## monoclinic Nb2Sn3S7Se3 [Cm, no. 8]
HSE06+D3(BJ) results
theoretical smallest direct gap: 0.471 eV

## (010) orthorhombic La2NiGaSi2 surface [Imm2, no. 44], 4.2 Å film
PBEsol results
work function: 3.02 eV

## monoclinic In3GaSe4 [Cm, no. 8], freestanding sheet, 1 layer
HISS+SOC results
theoretical band gap: 2.66 eV

## (110) tetragonal Pt2Ni3 surface [I4/mmm, no. 139], 7.6 Å film
r²SCAN results
surface energy: 2.16 J/m2

## tetragonal FeCoNi4S8 [I-4m2, no. 119], Co_{Ni}^{×} center, 28-atom cell, from the pure elements
PBEsol results
defect formation energy: -0.28 eV

## NdBi2O4I [P4/mmm], La substituting for Nd, 1 in 4
HSE06 results
density of states within about 0.4 eV of the Fermi level: 0.000 states/eV per atom
net spin moment of the cell: 9 μB
largest spin moment on one atom: 2.924 μB

## tetragonal Fe5CoPd2Ni2 [P4/mmm, no. 123]
MACE-MPA-0 (machine-learned potential) results
elastic constant C44: 101.7 GPa
Poisson's ratio (Hill average): 0.324

## trigonal ScAgSe2 [P-3m1, no. 164]
r²SCAN results
lattice constant a: 3.900 Å
lattice constant c: 6.625 Å